Calculated properties

With DFT-r2SCAN, we obtain for Be2SiC2 [P-4m2] a D_calc of 2.87 g/cc, a decomposition energy ΔEd (compound minus competing phases) of 241 meV per atom and a cohesive energy (E_coh) of 5.55 eV atom⁻¹. Calculations on TiV2C [Cmcm] with DFT-r2SCAN yield a D_calc of 5.86 g/cc, a decomposition energy ΔEd (compound minus competing phases) of 84 meV per atom, a cohesive energy (E_coh) of 5.83 eV atom⁻¹ and a DOS(EF) of 0.69 per eV per atom. With r2SCAN+rVV10, we obtain for 2H-LiTaS2 [P6_3/mmc] a D_calc of 6.73 g/cc, a decomposition energy ΔEd (compound minus competing phases) of 40 meV per atom and a cohesive energy (E_coh) of 5.45 eV atom⁻¹. With r2SCAN+U, we obtain for YWO4 [Cmmm] a D_calc of 7.13 g/cc. With DFT-r2SCAN, we obtain for Nb2S3 [P-31m] a D_calc of 5.16 g/cc, a decomposition energy ΔEd (compound minus competing phases) of 64 meV per atom, a cohesive energy (E_coh) of 5.62 eV atom⁻¹ and a DOS(EF) of 0.30 per eV per atom. In experiments on Nb2S3 (phase not stated), the density is 5.9 g/cm³ (pycnometry). Calculations on Y6Ti17O43 [F-43m] with DFT-r2SCAN yield a D_calc of 4.08 g/cc, a decomposition energy ΔEd (compound minus competing phases) of 69 meV per atom and a cohesive energy (E_coh) of 6.85 eV atom⁻¹. With r2SCAN+rVV10, we obtain for Li3Al3SiTe4Se4 [P2] a D_calc of 3.95 g/cc, a decomposition energy ΔEd (compound minus competing phases) of 32 meV per atom and a cohesive energy (E_coh) of 3.65 eV atom⁻¹. With r2SCAN+rVV10, we obtain for KB4N4 [P-6m2] a D_calc of 1.43 g/cc, a decomposition energy ΔEd (compound minus competing phases) of 54 meV per atom, a cohesive energy (E_coh) of 6.23 eV atom⁻¹ and a DOS(EF) of 0.10 per eV per atom. Calculations on Sc4Hf3S12 [C2/m] with r2SCAN+D4 yield a D_calc of 4.38 g/cc and a decomposition energy ΔEd (compound minus competing phases) of 29 meV per atom. With r2SCAN+rVV10, we obtain for sodium hafnate [C2/m] a D_calc of 6.25 g/cc, a decomposition energy ΔEd (compound minus competing phases) of -101 meV per atom and a cohesive energy (E_coh) of 5.80 eV atom⁻¹. Calculations on Na2Cd3(PO4)2F2 [P2_1/c] (non-spin-polarized) with r2SCAN+rVV10 yield a D_calc of 4.46 g/cc and a cohesive energy (E_coh) of 4.48 eV atom⁻¹. Calculations on Zr3Ti3Pb2B [P-62m] with DFT-r2SCAN yield a D_calc of 8.02 g/cc, a decomposition energy ΔEd (compound minus competing phases) of 10 meV per atom, a cohesive energy (E_coh) of 5.19 eV atom⁻¹ and a DOS(EF) of 0.35 per eV per atom. Calculations on TlBaBiWO6 [R3] with DFT-r2SCAN yield a D_calc of 8.81 g/cc, a decomposition energy ΔEd (compound minus competing phases) of 86 meV per atom and a cohesive energy (E_coh) of 5.21 eV atom⁻¹. With DFT-r2SCAN, we obtain for Ba2HfTi4O7N2 [I4/mmm] a D_calc of 6.48 g/cc, a decomposition energy ΔEd (compound minus competing phases) of 37 meV per atom, a cohesive energy (E_coh) of 6.68 eV atom⁻¹ and a DOS(EF) of 0.26 per eV per atom. Calculations on Ni3Pd2 [R-3m] with DFT-r2SCAN yield a D_calc of 10.22 g/cc, a decomposition energy ΔEd (compound minus competing phases) of 77 meV per atom, a cohesive energy (E_coh) of 4.37 eV atom⁻¹ and a DOS(EF) of 0.77 per eV per atom. Calculations on Sc2Ni6B [Fm-3m] with DFT-r2SCAN yield a D_calc of 7.10 g/cc, a decomposition energy ΔEd (compound minus competing phases) of -14 meV per atom, a cohesive energy (E_coh) of 5.15 eV atom⁻¹ and a DOS(EF) of 0.52 per eV per atom.